First-principles data

the aqueous reaction H2O + SiF(OH)2(OSiH3) → SiH3(OH) + SiF(OH)3, undissociated molecules at 1 mol/L in pure water, no explicit solvent by LC-ωPBE-D3(BJ)/SMD//B3LYP-D4 (remark: checked against only a few measurements) => reaction Gibbs energy ΔrG at 25 °C 5.3 kJ mol⁻¹
hydrogen-occupied oxygen vacancy (one H) in a-In-Ga-Zn-O, metal atomic ratio In:Ga:Zn = 1:1:2, mean over sites by HSE06 + transition-state theory with r2SCAN prefactors (remark: a learned potential made the glass; not checked against measurements) => base-10 logarithm of the transition-state-theory rate (per second) for metal-bound H to hydroxyl conversion over the lowest barrier, q = +1, 100 °C -2.1, base-10 logarithm of the transition-state-theory rate (per second) for metal-bound H to hydroxyl conversion over the lowest barrier, q = +1, 250 °C 2.3, base-10 logarithm of the transition-state-theory rate (per second) for metal-bound H to hydroxyl conversion over the lowest barrier, q = +1, 400 °C 4.7